Simulation summary

Within HISS, a copper substitutional on hafnium (Cu_{Hf}) in ordered Hf0.5Zr0.5O2 in Pc, monoclinic (M_tot = 3 μ_B at q = +2, M_tot = 4 μ_B at q = +1, metastable state at q = +1) (remark: the same atoms are lower as another defect; one charge is never the lowest (negative U); the host also self-traps holes; such values missed their lab check) is found to have a vertical hole photoionization energy of the defect in charge state +2 of 2.53 eV.

Ru on Hf's site in monoclinic HfO2 in P21/c (net spin 0 μB at charge -2 and 1 μB at charge -3) was studied in DD-r2SCAN (remark: a lower electronic state was found; one charge is never the lowest (negative U); such values missed their lab check), where its vertical absorption energy for exciting an electron from the defect at charge -3 to the conduction band equals 3.61 eV.

Within DD-r2SCAN, Tc substituting for Ga in beta-gallium(III) oxide in #12 (Ga site with O coordination number 6 and average bond distance 2.00 Å, supercell moment 1 μB for charge +3, 2 μB for charge +2, metastable atomic arrangement for charge +3) (remark: the host also self-traps holes; such values missed their lab check) is found to have a vertical hole photoionization energy of the defect in charge state +3 of 1.66 eV.

A silicon substitutional on zirconium (Si_{Zr}) in baddeleyite (zirconium oxide) (M_tot = 0 μ_B at q = 0, M_tot = 1 μ_B at q = -1, metastable state at q = 0) was studied in HISS (remark: such values missed their lab check), where its vertical absorption energy for exciting an electron from the defect at charge -1 to the conduction band equals 3.20 eV.

Within DFT-r2SCAN, lithium in an interstitial position (Li_{i}) in α-quartz silicon dioxide (spin-polarized, total moment 0 μB at charge state +1 and 1 μB at charge state 0) (remark: one charge is never the lowest (negative U); such energies were too low in their lab check) is found to have a vertical absorption energy for exciting an electron from the defect at charge 0 to the conduction band of 3.09 eV and a vertical emission energy for radiative hole capture at charge state 0 of 3.51 eV.

Within DFT-HSE06, a ruthenium substitutional on aluminum (Ru_{Al}) in corundum (aluminium oxide) (spin-polarized, total moment 0 μB at charge state -1 and 1 μB at charge state -2) (remark: one charge is never the lowest (negative U); such energies were too low in their lab check) is found to have a vertical absorption energy for exciting an electron from the defect at charge -2 to the conduction band of 2.00 eV and a vertical emission energy for radiative hole capture at charge state -2 of 6.11 eV.

Ruthenium in an interstitial position (Ru_{i}) in wurtzite gallium(III) nitride (M_tot = 1 μ_B at q = +1, M_tot = 0 μ_B at q = 0, metastable state at q = 0) was studied in HISS (remark: one charge is never the lowest (negative U); a lower electronic state was found; such values missed their lab check), where its vertical absorption energy for exciting an electron from the defect at charge 0 to the conduction band equals 1.63 eV and its vertical emission energy for radiative hole capture at charge state 0 equals 2.43 eV.

Within DFT-HSE06, a vacant silicon site (Va_{Si}) in beta-silicon nitride (spin-polarized, total moment 0 μB at charge state -2 and 1 μB at charge state -3) (remark: a lower electronic state was found; such energies were too low in their lab check) is found to have a vertical absorption energy for exciting an electron from the defect at charge -3 to the conduction band of 5.04 eV and a vertical emission energy for radiative hole capture at charge state -3 of 0.73 eV.